scission of surface-bound CHNH2 into surface-bound NH2 and CH on the N/Ti termination of TiN(100) by RPBE//rev-vdW-DF2 -> ETS − EIS, with the adsorbed reactant as initial state 0.93 eV
melt-quenched amorphous InGaZnO4 (quench rate 270 K/ps), In atom (bonded to 5 O; 3.55 Å from the defect) at an O vacancy holding two H (charge +2; as one H on metal and a hydroxyl; the missing O was bonded to 1 In, 1 Ga and 2 Zn; nearest metals Ga at 1.8 Å, In at 2.1 Å, Zn at 2.4 Å, Zn at 2.5 Å and In at 3.5 Å) by DFT (r2SCAN) (remark: not checked against measurements; a learned potential made the glass; without the cell's charged background, about 0.2 eV higher per unit of positive charge; with the core hole its sign may differ) -> ΔEB(In 1s, initial state) with respect to the pristine-film In average 0.43 eV, In 1s binding energy shift without final-state effects, relative to the same atom in the absence of the defect 0.10 eV
fcc Ir Σ7(321)[-111] symmetric tilt GB with S solute, substituting for Ir, 1.21 solute atoms per nm² by PBEsol + SOC + Landauer transport (remark: the same calculation in r2SCAN missed its lab check on pure metals' clean boundaries; may not be converged) -> segregation-induced change in GB specific resistance 0.013 fΩ m², ASR (area-specific resistance) 0.756 fΩ m², 1 − T̄ (T̄ = mean electron transmission probability) 59.1 %, ballistic Landauer conductance per unit area 0.7822 ×10¹⁵ S/m²
H2O adsorbed on β-Si3N4(0001) with 6.0 OH and 6.0 NH per nm², coverage 0.67 per nm², intact by r²SCAN+rVV10 (remark: the surface is metastable, as it has a lower form) -> net Bader charge of the adsorbate 0.02 e, vacuum level shift upon adsorption -0.59 eV
sapphire (Al2O3), v(Al)-H(i) complex, charge 0, spin 1, about C1 symmetry, nucleus: O with 3 Al at 1.87 to 1.99 Å, with the most spin by r²SCAN on HSE06 geometries (remark: the ground state is unsure; in a test radical the isotropic part was over 25% off the all-electron value) -> isotropic ¹⁷O hyperfine constant A_iso -46.7 MHz, ¹⁷O anisotropic hfi parameter (A∥ − a)/2 -56.1 MHz
gaseous MoCl2Br2, name: dibromodichloromolybdenum by CCSD(T)//ωB97X-D3(BJ) (remark: not checked against measurements) -> ionization energy without geometry relaxation 8.60 eV, adiabatic ionization energy 8.57 eV, vertical electron affinity (VEA) 2.08 eV, adiabatic electron affinity (AEA) 2.89 eV, vertical detachment energy (VDE) of the anion 3.48 eV
gaseous InBr3(PMe3), name: tribromo(trimethylphosphine)indium by binary-encounter-Bethe (BEB) theory on Hartree-Fock orbitals with an ωB97M-V threshold (remark: not checked against measurements) -> total cross section for ionization by electron impact at 10 eV 0.0830 Å², total cross section for ionization by electron impact at 12 eV 1.36 Å², total cross section for ionization by electron impact at 15 eV 5.06 Å², total cross section for ionization by electron impact at 20 eV 11.3 Å², total cross section for ionization by electron impact at 30 eV 19.4 Å², total cross section for ionization by electron impact at 50 eV 25.8 Å²
rock-salt MgO, point defect P(O), charge -1, no free-carrier scattering, 1e20 defects/cm³ by r²SCAN + T-matrix and Boltzmann transport (remark: this method missed its lab check on dopants that give free carriers) -> κ_lat at 300 K with the defects modeled as pure mass disorder 51.4 W/m-K